DFT results

Within HSE06 ΔSCF on r2SCAN+rVV10 geometries, a C atom (in C8H14HfNO; bonded to 3 H and O) of the adsorbed product of the step O-Hf(C5H5)(NMe2)2* + MeOH → O-Hf(C5H5)(NMe2)(OMe)* + HNMe2 (earlier: HfCp(NMe2)3 binds at O-H and loses NMe2 as HNMe2) on SiO2(101) (α-cristobalite, single SiOH: 4.9 nm⁻²) (θ = 0.61 nm⁻²) (remark: not checked against measurements; the product may have lower forms) is found to have a core-level C 1s binding-energy shift (relative to C bonded to 3 H and O in gaseous MeOH) of -0.52 eV.

Within ωB97M-V/SMD//B3LYP-D4 with no outer waters, [Hf(C6H5O7)(OH)(H2O)3] in water (distorted capped trigonal prismatic, singlet, ligand bound by 1 alcohol O and 2 carboxyl O, protonated at carboxyl O; ligand, in any protonation state: citrate) is found to have an intrinsic atomic orbital charge on Hf of 1.76 e, an intrinsic atomic orbital charge on the citrate ligand of -1.93 e, a mean intrinsic atomic orbital charge per water ligand of 0.22 e, an intrinsic atomic orbital charge on the hydroxide ligand of -0.48 e and an intrinsic atomic orbital charge on the most positive H of 0.448 e.

gaseous C2H5 (name: ethyl radical) was studied in r2SCAN-D4//ωB97X-D3(BJ) (remark: not checked against measurements), where its vertical ionization energy equals 8.68 eV.

Within ωB97X-D3(BJ), gaseous Pt(OAc)2 (name: bis(acetato)platinum) is found to have a Pt-O distance (center to ligand) of 2.048 Å, a smallest O-Pt-O angle of 63 degrees and a largest O-Pt-O angle of 180 degrees.

Within HSE06 on r2SCAN geometries, an In atom (bonded to 5 O; 2.51 Å from the defect) at interstitial H (charge +1; as a hydroxyl; nearest metals Zn at 2.4 Å, In at 2.5 Å, Zn at 2.6 Å, In at 2.7 Å and Zn at 2.7 Å) in amorphous ternary oxide containing indium and zinc in a mole ratio of 1 to 1 (remark: such values missed their lab check, which had only other elements; a learned potential made the glass; includes a lasting rearrangement of the glass) is found to have a quadrupole coupling C_Q of ¹¹⁵In of -160 MHz.

Within DFT (LDA), polar orthorhombic (Pca21) ZrO2 with Sc on 6.25% of the cation sites and compensating vacancies on 1.56% of the O sites ((111) film at -2% biaxial strain, one quasi-random Zr30Sc2O63 cell, single domain, axis 1 the long one and 3 along the polarization as counted from fluorite) (remark: not checked against measurements) is found to have a piezoelectric constant d33,f of a clamped film (along its normal) of -2.72 pm/V.

Within DFT-PBEsol, the band of the O-H stretch of OH bonded to Si (4 modes per cell) on Si0.5Ge0.5(100), with OH on each dimer's Si and H on its Ge, on alternate sides of the row (cell covering 1.2 square nanometres) (remark: one random arrangement of the alloy) is found to have a harmonic wavenumber (intensity-weighted mean) of 3694 cm-1.

the 180° domain wall on (010) in polar orthorhombic (Pca21) Hf0.5Zr0.5O2 (with the tetragonal pattern reversed and the polar layers shifted by half a cell, cations ordered in planes that alternate along c, at -1% biaxial strain across the polar axis) was studied in r2SCAN+rVV10 (remark: not checked against measurements), where its wall energy equals 275.1 mJ/m², its barrier for the whole wall to move one step (with oxygen staying in its cation tetrahedron) equals 489.3 mJ/m², its field that removes the barrier for the whole wall to move at 0 K (with oxygen staying in its cation tetrahedron) equals 43 MV/cm, its change in polarization across the wall (with oxygen staying in its cation tetrahedron) equals 114.2 μC/cm² and its expansion across the wall equals 5 pm.

An O atom (bonded to 1 In, 1 Ga and 1 Zn; 2.95 Å from the defect) at interstitial H (charge +1; as a hydroxyl; nearest metals Zn at 2.3 Å, Zn at 2.4 Å, Zn at 2.5 Å, In at 2.5 Å and In at 2.7 Å) in a-InGaZnO4 was studied in DFT (r2SCAN) (remark: not checked against measurements; a learned potential made the glass; without the cell's charged background, about 0.2 eV higher per unit of positive charge; with the core hole its sign may differ), where its initial-state O 1s binding-energy shift (relative to its element's mean in the defect-free film) equals -0.48 eV and its initial-state O 1s binding-energy shift (relative to the same atom without the defect) equals 0.10 eV.

a free-standing (001) film of 6 cation layers cut from anatase (I41/amd) TiO2 (bare) was studied in one-shot HSE06 on r2SCAN+rVV10 orbitals and geometries (remark: not checked against measurements; the k-mesh can miss a band edge), where its ionisation energy (mean of both faces) equals 7.50 eV.

Within PBEsol on rescaled r2SCAN geometries, a free-standing 1.19 nm thick (111) film of Ag (Fm-3m) (5 atomic layers, 300 K, current along [1-21]) (remark: not checked against measurements) is found to have a ballistic conductance per width of 13.1 G₀/nm, a ballistic conductance per cross-sectional area of 0.864 ×10¹⁵ S/m², a ratio to the bulk's ballistic conductance per area of 0.976 and a ratio to the bulk's conductivity (at the same constant relaxation time) of 0.955.

Within ωB97X-D3(BJ), gaseous Ta(NMe2)4⁺ (singlet, cation of: tetrakis(dimethylamido)tantalum) is found to have a Hirshfeld charge on the Ta atom of 0.78 e and a Hirshfeld charge on each dimethylamido ligand of 0.06 e.

Within HSE06 on r2SCAN geometries, an O atom (bonded to 2 In and 1 Ga; 3.16 Å from the defect) at an O vacancy (charge +2; the missing O was bonded to 1 In and 2 Ga; nearest metals In at 1.9 Å, Ga at 2.0 Å, Ga at 2.1 Å, In at 3.3 Å and In at 3.4 Å) in amorphous ternary oxide containing indium and gallium in a mole ratio of 1 to 2 (remark: such values missed their lab check; a learned potential made the glass; includes a lasting rearrangement of the glass) is found to have a quadrupole coupling C_Q of ¹⁷O of 6.01 MHz.

The reaction O-H* + Mo(NtBu)2(NMe2)2 → O-Mo(NtBu)2(NMe2)* + HNMe2 (Mo(NtBu)2(NMe2)2 = bis(tert-butylimido)bis(dimethylamido)molybdenum) at a full inhibitor layer of (dimethylamino)trimethylsilane (bound by SiMe3(NMe2) + H* → SiC3H9* + C2H7N; 2.7 per nm²) on amorphous Al2O3 with 7.2×10¹⁴ OH/cm² (10 Pa gas pressure, 1.11 nm² cell) was studied in transition-state theory on HSE06-D3(BJ)//r2SCAN+rVV10 (remark: not checked against measurements; crowded by its periodic images; one patch of a glass that a learned potential made; the slab has a lower form; with estimated vibrations), where its log10 of the net rate per site in s⁻¹, ignoring competing reactions (150 °C) equals -31.8, its log10 of the net rate per site in s⁻¹, ignoring competing reactions (250 °C) equals -26.9 and its log10 of the net rate per site in s⁻¹, ignoring competing reactions (350 °C) equals -23.4.

the reaction Mo((CH3)3CN)2(N(CH3)2)2* → Mo((CH3)3CN)(N(CH3)2)2* + (CH3)3CN* on Mo(110) precovered with 2.3 (CH3)3CN per nm² (1.75 nm² of surface per periodic cell) was studied in r2SCAN+rVV10//rev-vdW-DF2 (remark: the same calculation in rev-vdW-DF2 missed its lab check on clean surfaces' barriers), where its activation barrier from the adsorbed reactant equals 0.74 eV, its energy of the transition state relative to the gas-phase reactant equals -1.44 eV and its energy of the transition state less that on the clean surface, both relative to the gas equals 3.37 eV.

Within HISS, an O vacancy with added N near the interface of SiO2 on Si3N4 (0.2 Å into the amorphous Si3N4 from interface 1) (remark: one site in one model; the carrier is trapped on other atoms nearby; not checked against measurements) is found to have a binding energy (positive if bound) relative to a free N atom (charge -1 before and after) of 7.23 eV and a binding energy (positive if bound) relative to a free N atom (Fermi level at the CBM of amorphous Si3N4) of 7.23 eV.

Within hybrid DFT (HSE06), the gallium vacancy in wurtzite GaN (charge -2, spin 1/2, about Cs symmetry, nucleus: Ga with 4 N at 1.92 to 1.95 Å, 1.93 Å from the atom with the most spin) (remark: the isotropic part lacks core polarization) is found to have an isotropic ⁶⁹Ga hyperfine coupling a of -97.3 MHz and an axial ⁶⁹Ga hyperfine coupling b (A∥ = a + 2b) of 3.22 MHz.

Within DFT (r2SCAN), Al (Fm-3m) (in shear on (001) along [100], other stresses relaxed) (remark: past the first instability in r2SCAN) is found to have a stiffness of the softest long-wavelength acoustic wave (at 17.5% shear strain) of -1.4 GPa.

Within HSE06 on r2SCAN+rVV10 geometries, a free-standing (011) slab of monoclinic (P21/c) Hf0.5Zr0.5O2 with 6 cation layers (plane-by-plane Hf/Zr ordering, uncovered surfaces) (remark: not checked against measurements) is found to have a surface energy (mean of both faces) of 1.54 J/m², an energy relative to the bulk monoclinic (P21/c) phase of 602.1 meV per cation and a magnitude of the difference between its faces' vacuum levels of 0.01 eV.

Within PBE0-D3(BJ), the gas-phase reaction MgCl(NHtBu) → MgCl + NHtBu is found to have a Mg-N distance to the leaving ligand in the reactant of 1.884 Å, a total Wiberg-Mayer bond order to the leaving ligand of 0.42, a relaxed force constant of the bond that breaks of 277 N/m, a Bader charge on the leaving ligand in the reactant of -0.83 e and an electronic dissociation energy to unrelaxed fragments of 314 kJ/mol.

RhF6* + Al* → RhF5* + AlF* on Rh(111) was studied in optB88-vdW//rev-vdW-DF2 (remark: the same calculation in rev-vdW-DF2 missed its lab check; the barrier may be too low, as DFT didn't follow the whole path; a lower minimum lies just before the saddle), where its activation barrier from the separately adsorbed reactants equals 0.13 eV.

the gas-phase dissociation GaMe2Cl⁻ → GaMeCl⁻ + CH3 was studied in ωB97M-V//ωB97X-D3(BJ) (remark: not checked against measurements), where its dissociation energy at 0 K equals 1.69 eV.

Within r2SCAN molecular dynamics, one impact of a neutral 15 eV He atom on adsorbate-free W(100) (normal incidence, impact parameters 1.36 Å to top-layer W and 1.23 Å to W at depth 1.5 Å, slab at 0 K, depth measured from the topmost host atom, positive inward) (remark: one trajectory, not a mean) is found to have a gain in potential energy (at 90 fs) of 1.14 eV.

Within DFT (r2SCAN), a Zn atom (bonded to 4 O at 1.91 to 2.01 Å) in amorphous ternary oxide containing gallium and zinc in a mole ratio of 1 to 2 (defect-free, melt-quenched sample 1) (remark: such values missed their lab check; a learned potential made the glass) is found to have a quadrupole coupling C_Q of ⁶⁷Zn of 14.0 MHz and a field-gradient asymmetry η of 0.48.

wurtzite AlN with Zn on 8.33% of the cation sites and Hf on 8.33% of the cation sites ((0001) film at +2% biaxial strain, one quasi-random Al40Zn4Hf4N48 cell) was studied in r2SCAN+rVV10, where its density equals 4.249 g/cm³, its effective polar phonon frequency (perpendicular to c) equals 606 cm-1 and its effective polar phonon frequency (along c) equals 511 cm-1.

Within PBE0-D3(BJ)//ωB97X-D3(BJ), the gas-phase DEA pathway of TiF4(OH2) with TiF4⁻ as the ionic fragment and H2O as the neutral fragment (remark: not checked against measurements) is found to have a thermochemical threshold energy at 0 K of -1.13 eV.

Within HSE06 on r2SCAN geometries, a Ga atom (bonded to 4 O; 3.16 Å from the defect) at interstitial H (charge +1; as a hydroxyl; nearest metals In at 2.6 Å, Zn at 2.7 Å, In at 2.7 Å, Ga at 2.7 Å and In at 2.8 Å) in In-Ga-Zn oxide (amorphous, 3:1:1 metal atomic ratio) (remark: such values missed their lab check; a learned potential made the glass) is found to have a quadrupole coupling C_Q of ⁷¹Ga of 18.5 MHz.

Within r2SCAN+rVV10, one Ne atom in ZrO2 (amorphous) (at rest in the deepest energy well of a single cell, centered 2.37 Å from the closest atom of the undisturbed matrix, with a closest contact of 2.44 Å between Ne and O) (remark: a learned potential made the glass) is found to have a Bader charge of Ne of -0.05 e, a largest displacement of an atom of the glass of 0.14 Å and a strain energy of the glass of 0.06 eV.

the magnesium–tungsten neutral-atom pair in isolation (different orbitals for different spins, lowest state found) was studied in scalar-relativistic r2SCAN, where its expectation value of S² (2 Å apart) equals 12.02, its expectation value of S² (2.2 Å apart) equals 12.02, its expectation value of S² (2.4 Å apart) equals 12.02 and its expectation value of S² (2.6 Å apart) equals 12.03.

Within ωB97M-V//ωB97X-D3(BJ), gaseous Fe(CO)3(NH3) (name: amminetricarbonyliron) is found to have a Fe 3d share of the orbital emptied by vertical ionization of 57 %, a C 2p share of the orbital emptied by vertical ionization of 20 %, a O 2p share of the orbital emptied by vertical ionization of 16 % and a root-mean-square radius of the orbital emptied by vertical ionization of 1.6 Å.

Within rev-vdW-DF2, Al(acac)(CH3) adsorbed on Al-terminated θ-CuAl2(001) (acac: acetylacetonate) is found to have a shortest bond from adsorbate Al to surface Al of 2.67 Å, a shortest bond from adsorbate C to surface Al of 2.17 Å, a shortest bond from adsorbate O to surface Al of 1.86 Å, a Al-C bond length within the adsorbate of 1.96 Å, a longest C-C bond length within the adsorbate of 1.52 Å and a longest Al-O bond length within the adsorbate of 1.87 Å.

polar orthorhombic Hf0.5Zr0.5O2 (space group Pca2₁) ((111)-oriented film at +3% biaxial strain, single Hf16Zr16O64 special quasirandom structure, lowest unconstrained polarization-switching path found for 32 formula units) was studied in HSE06 on r2SCAN+rVV10 geometries (remark: not checked against measurements), where its switching barrier equals 20.0 meV per formula unit.